DFT results

Q: What does DFT-r2SCAN give for dissolved Mo in rhodium silicide (Pnma, no. 62) (rich limits from the elemental reference phases or the onset of spontaneous vacancy formation, neglecting secondary compound phases) (remark: this method missed its lab check; this route is in doubt)?
A: The equilibrium E_a for Rh-vacancy-assisted diffusion from the ground-state site, Rh-rich is 5.65 eV and the equilibrium activation energy for diffusion by the Rh vacancy mechanism, relative to its most stable site (Si-rich limit) is 3.88 eV.